Computed values

Task: estimate the LDA result for stannite Cu2FeS4Sn (100) (t_film = 8.1 Å) (remark: not the ground state).
Answer: magnetic moment 0.44 μB per atom

Task: estimate the HSE result for Hf2TaTiO8 (C222).
Answer: magnetic moment 0.08 μB per atom

Q: What does GGA-PBEsol give for Cr2HfN4V (11-20) (R3m, #160) (t_film = 6.0 Å)?
A: The magnetic moment is 0.27 μB per atom.

Q: What does r2SCAN+rVV10 give for Cl3Cs2CuI3Mn (Fmm2, #42)?
A: The magnetic moment is 0.40 μB per atom.

Q: What does GGA-PBEsol give for L21 Co2GaNb?
A: The magnetic moment is 0.50 μB per atom.
When Co2GaNb (Fm-3m) is measured, the saturation moment per atom is 0.347 μB (L2_1).

Q: What does GGA-PBEsol give for Au6Mn2Pd3 (100) (C2/m, #12) (t_film = 8.6 Å)?
A: The magnetic moment is 0.82 μB per atom.

Q: What does GGA-PBEsol give for GdAgIn (P-62m)?
A: The magnetic moment is 2.38 μB per atom.

Task: estimate the GGA-PBEsol result for a (001) film of AgSnMnTe3 (about 9 Å thick (on the ordered crystal's own axes)).
Answer: magnetic moment 0.67 μB per atom